Calculated properties

Compound & System & Theory & Remark & k_ion (Maxwellian electrons, kBT = 2 eV) [m³/s] & k_ion (Maxwellian electrons, kBT = 3 eV) [m³/s] & k_ion (Maxwellian electrons, kBT = 5 eV) [m³/s] & k_ion (Maxwellian electrons, kBT = 10 eV) [m³/s] \\
\hline
gaseous AlMe2(OH2) & name: aquadimethylaluminium & binary-encounter-Bethe (BEB) theory on G0W0 levels//ωB97X-D3(BJ) & not checked against measurements & 1.4e-15 & 6.5e-15 & 2.8e-14 & 1.1e-13 \\
gaseous Ga(OAc)3 & name: tris(acetato)gallium & binary-encounter-Bethe (BEB) theory on G0W0 levels//ωB97X-D3(BJ) & not checked against measurements & 2.8e-16 & 2.9e-15 & 2.4e-14 & 1.5e-13 \\
gaseous SnMe2Cl2 & name: dichlorodimethyltin & binary-encounter-Bethe (BEB) theory on G0W0 levels//ωB97X-D3(BJ) & not checked against measurements & 3.3e-16 & 3.2e-15 & 2.3e-14 & 1.2e-13 \\
gaseous POCl2 & name: dichlorooxophosphorus & binary-encounter-Bethe (BEB) theory on G0W0 levels//ωB97X-D3(BJ) & not checked against measurements & 1.4e-16 & 1.5e-15 & 1.2e-14 & 6.9e-14 \\
gaseous Y(EtCp)3 & name: tris(ethylcyclopentadienyl)yttrium & binary-encounter-Bethe (BEB) theory on G0W0 levels//ωB97X-D3(BJ) & not checked against measurements & 3.1e-15 & 1.9e-14 & 9.9e-14 & 4.5e-13 \\
gaseous SiEtCl2 & name: dichloro(ethyl)silicon & binary-encounter-Bethe (BEB) theory on G0W0 levels//ωB97X-D3(BJ) & not checked against measurements & 3.8e-16 & 3.2e-15 & 2.2e-14 & 1.1e-13 \\
gaseous NHMe & name: methylaminyl radical & binary-encounter-Bethe (BEB) theory on G0W0 levels//ωB97X-D3(BJ) & not checked against measurements & 8.5e-17 & 8e-16 & 5.9e-15 & 3.4e-14 \\
gaseous FeOF2 & name: difluorooxoiron & binary-encounter-Bethe (BEB) theory on G0W0 levels//ωB97X-D3(BJ) & not checked against measurements & 3.3e-17 & 4.6e-16 & 4.6e-15 & 3.3e-14 \\
gaseous InCl2 & name: indium dichloride & binary-encounter-Bethe (BEB) theory on G0W0 levels//ωB97X-D3(BJ) & not checked against measurements & 3.2e-16 & 2.7e-15 & 1.7e-14 & 8.4e-14 \\
gaseous MnCp(CO)(PH3) & name: carbonyl(cyclopentadienyl)(phosphine)manganese & binary-encounter-Bethe (BEB) theory on G0W0 levels//ωB97X-D3(BJ) & not checked against measurements; a ground state's spin is unsure & 1.5e-15 & 8.3e-15 & 4.1e-14 & 1.9e-13 \\
gaseous BCl2(OSiMe3) & name: dichloro(trimethylsiloxy)borane & binary-encounter-Bethe (BEB) theory on G0W0 levels//ωB97X-D3(BJ) & not checked against measurements & 3.2e-16 & 3.3e-15 & 2.6e-14 & 1.5e-13 \\
gaseous TeCl(NH2) & name: amidochlorotellurium & binary-encounter-Bethe (BEB) theory on G0W0 levels//ωB97X-D3(BJ) & not checked against measurements & 6.5e-16 & 4.2e-15 & 2.2e-14 & 9.8e-14 \\
gaseous GeMe3(NHtBu) & name: (tert-butylamino)trimethylgermane & binary-encounter-Bethe (BEB) theory on G0W0 levels//ωB97X-D3(BJ) & not checked against measurements & 6.9e-16 & 5.6e-15 & 3.7e-14 & 2e-13 \\
gaseous Ni(OH)(hfac) & name: (hexafluoroacetylacetonato)(hydroxo)nickel & binary-encounter-Bethe (BEB) theory on G0W0 levels//ωB97X-D3(BJ) & not checked against measurements & 1.9e-16 & 2e-15 & 1.6e-14 & 1.1e-13 \\
gaseous GeF4(NCMe) & name: (acetonitrile)tetrafluorogermanium & binary-encounter-Bethe (BEB) theory on G0W0 levels//ωB97X-D3(BJ) & not checked against measurements & 4.5e-17 & 7.3e-16 & 8e-15 & 6.1e-14 \\